Calculated properties

Formula	Symmetry	Case	Method	Remark	Result	measured
clean RuAl(110) surface	-	surface Ru atom (bonded to H, 6 Al and 4 Ru, and to C of the adsorbate; 0.1 Å above the adsorbate-free surface's top heavy atom; one of 3 alike) beside reacted (benzene)(1,3-cyclohexadiene)ruthenium (split into C12H13Ru (on Al and Ru) and H (on Ru)), coverage = 1.00/nm2	PBEsol ΔSCF on r2SCAN+rVV10 geometries	its lab check passed, but had no case like this; its calibration, in a metal, may not carry over; other products may be lower	Ru 3d5/2 core-level binding energy relative to EF (calibrated against one experimental peak) 279.03 eV	-
reaction CO* → C* + O* on Si-terminated C54-TiSi2(111) precovered with 13.2 Si per nm²	-	slab cell with a surface area of 1.36 nm²	harmonic transition-state theory on RPBE//rev-vdW-DF2	the surface itself rearranges; the search may have missed a lower arrangement of the layer	log10 of the forward rate constant in s⁻¹ at 200 °C 9.5; log10 of the forward rate constant in s⁻¹ at 300 °C 10.2; log10 of the forward rate constant in s⁻¹ at 400 °C 10.6; 300 °C reverse rate constant per site at unit coverages, log10(k/s⁻¹) -1.5; log10 of the reactive sticking probability at 300 °C -7.0	-
gaseous Rh(EtCp)2	-	name: bis(ethylcyclopentadienyl)rhodium	binary-encounter-Bethe (BEB) theory on Hartree-Fock orbitals with an ωB97M-V threshold	not checked against measurements; Hartree-Fock's electronic state may differ from DFT's	8 eV total electron ionisation (EI) cross-section 0.778 Å²; 10 eV total electron ionisation (EI) cross-section 1.83 Å²; 12 eV total electron ionisation (EI) cross-section 3.49 Å²; 15 eV total electron ionisation (EI) cross-section 6.79 Å²; 20 eV total electron ionisation (EI) cross-section 14.4 Å²; 30 eV total electron ionisation (EI) cross-section 25.9 Å²	-
gaseous Co(SiCl3)⁺	-	quartet, rearranged, cation of: (trichlorosilyl)cobalt	ωB97X-D3(BJ)	a ground state's spin is unsure	q_Hirshfeld(Co) 0.60 e; Hirshfeld spin population on the Co atom 2.57	-
zinc-blende GeSi	F-43m	Fe on Ge's site, with the pure elements as reservoirs	rev-vdW-DF2 with HSE06 band edges	not checked against measurements	midgap formation energy 1.61 eV; energetically most favorable charge state, Fermi level halfway between VBM and CBM 0.00 e	-
amorphous SiO2 surface bearing 4.1 OH groups per nm²	-	tetraisopropoxohafnium adsorbed on a full inhibitor layer of (dimethylamino)trimethylsilane (bound by SiMe3(NMe2) + H* → SiC3H9* + C2H7N; 2.8 per nm²), less one molecule per cell,, in-plane cell area 1.45 nm²	HSE06-D3(BJ)//r2SCAN+rVV10	not checked against measurements; crowded by its periodic images; one patch of a glass that a learned potential made; the slab has a lower form	molecular E_ads, negative for exothermic adsorption -0.96 eV	-
an isolated pair of neutral K and Re atoms	-	lowest electronic state found, relative to the separate atoms	scalar-relativistic CCSD(T)	not checked against measurements; lacks spin-orbit coupling, which matters here	interatomic potential at 1.6 Å 12.60 eV; interatomic potential at 1.8 Å 6.148 eV; interatomic potential at 2 Å 3.545 eV; interatomic potential at 2.2 Å 1.982 eV	-
zinc-blende InP	-	Be dopant on an In site	DD-RSH-CAM + a hydrogenic model with r2SCAN's band mass	this method missed its lab check	E(-1/0) - E_VBM 0.04 eV; E_CBM - E(-1/0) 1.41 eV	InP (F-43m): defect level above the valence band = 41 meV, or 0.041 eV (for Be, shallow acceptor), defect level above the valence band = 41 meV (for Be, acceptor)
gas-phase ionizing electron–GeCl3(NiPr2) collision yielding GeCl3 + NiPr2⁺ + 2e (fragment ion rearranged)	-	-	ωB97M-V//ωB97X-D3(BJ)	not checked against measurements	Eth (thermochemical, 0 K) 8.12 eV	-
pristine NiSi(010) in the Pnma setting with b as the smallest lattice parameter	-	O atom (bonded to 2 Si of the surface) of reacted RuO4 (split into O3Ru (on Ni and Si) and O (on Si)), coverage = 0.89/nm2	PBEsol ΔSCF on r2SCAN+rVV10 geometries	not checked against measurements; the thin slab distorts; the surface is metastable, as it has a lower form; other products may be lower	chemical shift of the oxygen 1s binding energy relative to oxygen bonded to ruthenium in RuO4 vapour, corrected by adding the work function of the adsorbate-free surface -3.98 eV	-
Si_W in a-WN	-	mean value over the sites sampled	DFT-r2SCAN	a learned potential made the glass	Bader partial charge of silicon 2.09 e; VB(Si) 7.6 Å^3; on-site magnetic moment of Si 0.0 μB; shortest interatomic distance from Si 1.76 angstrom	-
the gas-phase dissociative ionization e⁻ + TaF2(OH) → TaF(OH)⁺ + F + 2 e⁻	-	-	B2GP-PLYP-D3(BJ)//ωB97X-D3(BJ)	not checked against measurements	Eth (thermochemical, 0 K) 13.97 eV	-
Ta3P	P42/nbc	-	optB88-vdW//rev-vdW-DF2	not checked against measurements	heat of formation (from solid Ta and black phosphorus) -0.56 eV per atom	-
single adatom of Mo on Ru(0001) with one quarter of its top-layer sites taken by Ir	-	-	DFT-PBEsol	the same calculation in r2SCAN+rVV10 missed its lab check on metal adatoms; the added element's arrangement is assumed	atomic adsorption energy with respect to the isolated atom (negative means binding) -6.004 eV	-
ZrCu2Cd	Fm-3m	r2SCAN-optimized geometry	r2SCAN with spin–orbit coupling + Boltzmann transport with a constant mean free path	not checked against measurements	three-axis-averaged transverse orbital Δρ/ρ(0) at Bℓ = 100 T nm (ℓ the mean free path) 0.92 %; three-axis-averaged transverse orbital Δρ/ρ(0) at Bℓ = 1000 T nm (ℓ the mean free path) 48 %; orbital Δρ∥/ρ0 averaged over three axes at Bℓ = 100 T·nm 0.21 %; orbital Δρ∥/ρ0 averaged over three axes at Bℓ = 1000 T·nm 4.8 %	-
amorphous 2:2:1 indium-gallium-zinc oxide	-	O atom (bonded to 3 In and 1 Ga; 2.49 Å from the defect) at interstitial H (charge -1; as a hydroxyl; nearest metals Ga at 2.4 Å, In at 2.6 Å, In at 2.7 Å, In at 3.2 Å and In at 3.2 Å)	DFT-r2SCAN	not checked against measurements; a learned potential made the glass; metals trap two of the electrons, and in HSE06 such forms are almost never as stable as charge +1; includes a lasting rearrangement of the glass; without the cell's charged background, about 0.2 eV higher per unit of positive charge; with the core hole its sign may differ	initial-state ΔBE(O 1s) vs. the O mean in the defect-free film -0.03 eV; defect-induced initial-state shift in the O 1s binding energy of the same atom 0.13 eV	-